Simulation summary

| formula | method | compression modulus [GPa] |
|---|---|---|
| rubidium-intercalated graphite (RbC₈) | r²SCAN | 105 |